Computed values

Formula	Symmetry	Case	Method	Remark	Result
MnSe	R-3m	+1% biaxial strain in the (11-20) plane	PBEsol	doubtful: the gap is so narrow that the bands may be inverted	harmonic average of the effective mass of holes over crystal directions 0.185 m_e
rhombohedral MgRuO3	R-3	-	PBEsol	-	average DOS within approximately ±0.2 eV of the Fermi level 0.870 states/eV per atom; highest spin magnetic moment among all atomic sites 0.000 Bohr magnetons
YLuAl6O12	P1	-	r²SCAN	-	electron effective mass m* 0.43 m_e
Mo2CoNiP2	P-62m	+1.5% shear strain between [0001] and [1-100]	PBE	-	avg. NN distance r_NN 2.282 Å; smallest first-neighbour distance of cobalt 2.191 Å; longest Co–neighbour distance in the first coordination sphere 2.836 Å